## YbTe (space group Fm-3m)
r2SCAN results
net magnetic moment μ: 0.00 Bohr magnetons per atom